Bi2GaZr3Hf3(10-10) surface in #189, t_film = 13.2 Å; PBEsol; density of states within about 0.2 eV of the Fermi level: 0.964 states/eV per atom
Co4ZnAl5 in P4/mmm, (110) surface, 8.0 Å film; vdW-DF; density of states within about 0.2 eV of the Fermi level: 0.636 states/eV per atom
Sn3Ni(0001) surface in #176, t_film = 5.9 Å; r2SCAN (remark: doubtful); density of states within about 0.2 eV of the Fermi level: 0.547 states/eV per atom
La2SbTe3 in P4/nmm, (100) surface, 4.4 Å film; PBEsol; density of states within about 0.2 eV of the Fermi level: 0.528 states/eV per atom
ZnAuTi4(110) surface in #123, t_film = 8.5 Å; r2SCAN+SOC; density of states within about 0.2 eV of the Fermi level: 1.318 states/eV per atom
Sr3ZnIn in Cmcm, (001) surface, 8.5 Å film; HSE06; density of states within about 0.2 eV of the Fermi level: 0.627 states/eV per atom
RhTa4, slab model of the (110) surface, film thickness ~10 Å, {310}-oriented with respect to the parent cubic axes, Nb in place of the outermost Ta; PBEsol; density of states within about 0.2 eV of the Fermi level: 1.330 states/eV per atom
Pt3Rh(11-20) surface in #166, t_film = 8.2 Å; HSE06; density of states within about 0.2 eV of the Fermi level: 1.054 states/eV per atom
Zn5Ag2Rh(100) surface in #139, t_film = 7.8 Å; r2SCAN (remark: doubtful); density of states within about 0.2 eV of the Fermi level: 0.251 states/eV per atom
CrGe2(001) surface in #62, t_film = 8.2 Å; LDA; density of states within about 0.2 eV of the Fermi level: 0.623 states/eV per atom; spin polarisation near the Fermi level: 2.97 %; largest spin moment on one atom: 3.287 μB
IrRhIn2 in Fm-3m; r2SCAN-L; density of states within about 0.2 eV of the Fermi level: 0.570 states/eV per atom; mean Fermi velocity: 3.982 10⁵ m/s
CoRu2Sc3(010) surface in #65, t_film = 13.3 Å; HSE06; density of states within about 0.2 eV of the Fermi level: 0.332 states/eV per atom
In2Ag3Au4, slab model of the (001) surface, ca. 8 Å thick, in the ordered crystal's own setting, outermost Ag sites occupied by Cu; SG4; density of states within about 0.2 eV of the Fermi level: 0.311 states/eV per atom
RhTiSi(100) surface in #62, t_film = 9.3 Å; HSE06; density of states within about 0.2 eV of the Fermi level: 0.364 states/eV per atom
V2FePt3 in Cmmm, (010) surface, 22.6 Å film; PBEsol (remark: not the ground state; doubtful); density of states within about 0.2 eV of the Fermi level: 1.106 states/eV per atom; spin polarisation near the Fermi level: -3.13 %; largest spin moment on one atom: 2.333 μB
Rh5Y4Ca(110) surface in #123, t_film = 4.8 Å; r2SCAN; density of states within about 0.2 eV of the Fermi level: 0.526 states/eV per atom